Computed values

Compound	Space group	System	Functional	Remark	Result
ordered Mg0.25Zn0.75Se	P-43m, #215	point defect Co_i, ordered compound, μi set to the pure elements	r2SCAN with HSE06 band edges	a lower state may be missing; not checked against measurements	formation energy for EF in the middle of the band gap 1.67 eV; most stable charge state with the Fermi level at midgap 1 e
rocksalt lead selenide	-	point defect Ru_Pb, Δμi = 0 for all elements, relative to the elemental phases	HSE	a hybrid suits this metal reservoir poorly; not checked against measurements	formation energy for EF in the middle of the band gap 2.04 eV; most stable charge state with the Fermi level at midgap 1 e; defect formation energy at the valence band maximum (q = +1) 1.68 eV; defect formation energy at the valence band maximum (q = 0) 2.09 eV
3R-molybdenum disulfide	R3m, #160	point defect I_S, substitutional 3a site bonded to 3 Mo, mean bond length at the site 2.40 Å, atoms exchanged with the pure elemental phases	HSE	not checked against measurements	formation energy for EF in the middle of the band gap 2.27 eV; most stable charge state with the Fermi level at midgap 1 e; defect formation energy at the valence band maximum (q = +1) 1.63 eV; defect formation energy at the valence band maximum (q = 0) 2.55 eV; defect formation energy at the valence band maximum (q = -1) 3.78 eV
zinc-blende ZnS	F-43m	interstitial F, with the pure elements as reservoirs	HSE	a lower state may be missing; not checked against measurements	formation energy for EF in the middle of the band gap -1.58 eV; most stable charge state with the Fermi level at midgap -1 e; defect formation energy at the valence band maximum (q = +1) -1.11 eV; defect formation energy at the valence band maximum (q = -1) 0.11 eV